Ru(10-10) with one Ru atom 4.6 Å below the surface replaced by Zn
functional: BEEF-vdW on rescaled rev-vdW-DF2 geometries
remark: the same calculation in rev-vdW-DF2 missed its lab check on pure metals
substitution energy (Zn taken from solid Zn, Ru returned to solid Ru): 0.44 eV

Al_Si in IrSi(011) (Si termination, depth 2.7 Å), crystal axes b, a, c in order of increasing length
functional: r2SCAN+rVV10 on rescaled rev-vdW-DF2 geometries
remark: the same calculation in rev-vdW-DF2 missed its lab check on pure metals
substitution energy (Al taken from solid Al, Si returned to solid Si): 0.06 eV
segregation energy (from the like site 4.5 Å deep, negative if this site is favored): -0.25 eV

W_Cu in the outermost atomic layer of Cu(110)
functional: r2SCAN+rVV10 on rescaled rev-vdW-DF2 geometries
remark: the same calculation in rev-vdW-DF2 missed its lab check on pure metals; magnetic, but relaxed without spin
substitution energy (W taken from solid W, Cu returned to solid Cu): 3.61 eV
segregation energy (from the like site 3.7 Å deep, negative if this site is favored): 1.35 eV

Mg substituting for Ta in amorphous Ta₂N, sample mean, one value per site
functional: PBEsol on r2SCAN geometries
remark: not checked against measurements; a learned potential made the glass
substitution energy (against bulk Mg and bulk Ta): 0.93 eV

As substituting for one Si atom in the top layer of the Ni/Si-terminated NiSi(010) surface, crystal axes b, a, c in order of increasing length
functional: rev-vdW-DF2
remark: this method missed its lab check on pure metals
substitution energy (As taken from gaseous AsH3 minus 3/2 H2, Si returned to solid Si): -1.26 eV
segregation energy (from the like site 5.0 Å deep, negative if this site is favored): -1.14 eV

Ga in place of one Rh atom 0.2 Å below the Al/Rh-terminated RhAl(110) surface
functional: RPBE on rescaled rev-vdW-DF2 geometries
remark: the same calculation in rev-vdW-DF2 missed its lab check on pure metals
substitution energy (Ga taken from gaseous GaH3 minus 3/2 H2, Rh returned to solid Rh): -0.14 eV
segregation energy (from the like site 4.3 Å deep, negative if this site is favored): -1.95 eV

B in place of one Al atom 2.5 Å below the Al/Sc-terminated Al3Sc(111) surface
functional: BEEF-vdW on rescaled rev-vdW-DF2 geometries
remark: the same calculation in rev-vdW-DF2 missed its lab check on pure metals
substitution energy (B taken from gaseous BH3 minus 3/2 H2, Al returned to solid Al): 1.09 eV
segregation energy (from the like site 4.9 Å deep, negative if this site is favored): -0.13 eV

Cu_Si in NbSi₂(10-12) (Si termination, depth 1.9 Å)
functional: RPBE on rescaled rev-vdW-DF2 geometries
remark: the same calculation in rev-vdW-DF2 missed its lab check on pure metals
substitution energy (Cu taken from solid Cu, Si returned to solid Si): 1.50 eV
segregation energy (from the like site 4.1 Å deep, negative if this site is favored): 0.02 eV